Simulation summary

## Al₃Ga₄Mg (Pmma)
r2SCAN results
CIELAB lightness: 97
a* value: 0.00
CIELAB b*: 0.00
colour coordinate C* (CIELAB): 0.00

## La3Pd4Al7 (C2/m)
r2SCAN results
CIELAB lightness: 81
a* value: 2
CIELAB b*: 5
colour coordinate C* (CIELAB): 5

## In₆Ni₃Pr (Pmmn)
r2SCAN results
CIELAB lightness: 79
a* value: 0.00
CIELAB b*: 1
colour coordinate C* (CIELAB): 1

## CuPtZr₄ (Cmmm)
r2SCAN results
CIELAB lightness: 82
a* value: 4
CIELAB b*: -2
colour coordinate C* (CIELAB): 4

## BiSn₂Ga (P4/mmm)
r2SCAN+rVV10 results
CIELAB lightness: 91
a* value: 1
CIELAB b*: 0.00
colour coordinate C* (CIELAB): 1

## PtNb₅Ta₆ (Immm)
r2SCAN results
CIELAB lightness: 81
a* value: 2
CIELAB b*: 5
colour coordinate C* (CIELAB): 5

## Al₂Ga₅Sc₅ (C2/m)
r2SCAN results
CIELAB lightness: 77
a* value: 1
CIELAB b*: 2
colour coordinate C* (CIELAB): 2

## Ga₄CuPd₃Sr₂ (P4̄m2)
r2SCAN results
CIELAB lightness: 87
a* value: -1
CIELAB b*: 7
colour coordinate C* (CIELAB): 8

## Ni2Zn5 (P4/mbm)
r2SCAN results
CIELAB lightness: 75
a* value: -4
CIELAB b*: -5
colour coordinate C* (CIELAB): 6

## Zn₆Pd₅Ni (Cmmm)
r2SCAN results
CIELAB lightness: 80
a* value: 1
CIELAB b*: 5
colour coordinate C* (CIELAB): 5

## Pd₃MgBa₂As₄ (P4̄m2)
r2SCAN results
CIELAB lightness: 59
a* value: 14
CIELAB b*: -3
colour coordinate C* (CIELAB): 15

## Ag2InAl2 (P4/mbm)
r2SCAN results
CIELAB lightness: 91
a* value: 0.00
CIELAB b*: -1
colour coordinate C* (CIELAB): 1

## Sn₃Zr (Cmcm)
r2SCAN results
CIELAB lightness: 83
a* value: -1
CIELAB b*: 2
colour coordinate C* (CIELAB): 2

## Zr₃MgP₄ (P2/c)
r2SCAN results
CIELAB lightness: 69
a* value: -1
CIELAB b*: 5
colour coordinate C* (CIELAB): 6

## Ga₂Sc₃ (P4/mbm)
r2SCAN results
CIELAB lightness: 74
a* value: 8
CIELAB b*: 9
colour coordinate C* (CIELAB): 12

## Ga₄IrCa (Cmcm)
r2SCAN results
CIELAB lightness: 83
a* value: 0.00
CIELAB b*: 4
colour coordinate C* (CIELAB): 4

## ordered Hf₀.₂₅Zr₀.₇₅As (P3m1)
r2SCAN results
CIELAB lightness: 74
a* value: 4
CIELAB b*: 10
colour coordinate C* (CIELAB): 10

## Co₄MgTb (F4̄3m)
r2SCAN results
CIELAB lightness: 83
a* value: 1
CIELAB b*: 6
colour coordinate C* (CIELAB): 7

## RuMgAs (P6̄2m)
r2SCAN results
CIELAB lightness: 74
a* value: 3
CIELAB b*: 5
colour coordinate C* (CIELAB): 6

## Al₃Cu₂Sr (Cmcm)
r2SCAN results
CIELAB lightness: 81
a* value: 0.00
CIELAB b*: -1
colour coordinate C* (CIELAB): 1

## In₄MgSc₃ (I4/mmm)
r2SCAN results
CIELAB lightness: 77
a* value: 1
CIELAB b*: -1
colour coordinate C* (CIELAB): 1

## ScTa4Mn5 (P4/mmm)
r2SCAN results
CIELAB lightness: 78
a* value: 2
CIELAB b*: 0.00
colour coordinate C* (CIELAB): 2

## YMg2Sn2 (P4/mmm)
r2SCAN results
CIELAB lightness: 81
a* value: -2
CIELAB b*: 5
colour coordinate C* (CIELAB): 5

## PtCaSi (Pnma)
r2SCAN results
CIELAB lightness: 76
a* value: 1
CIELAB b*: 17
colour coordinate C* (CIELAB): 17